DFT results

Crystal, Symmetry, System, Theory, Remark, Formation enthalpy [eV]
Hf6ZrC3N4, C2/m, "neutral C vacancy (site 2 of 2), 42-atom cell, from the pure elements", r2SCAN+SOC, doubtful: it includes the strain energy of another functional's geometry, 1.83